{"formula": "SnSc2N", "case": "(11-20)-oriented film, thickness t ≈ 10 Å (ordered-cell indices)", "xc": "hybrid DFT (HSE06)", "theoretical Eg [eV]": 0.00}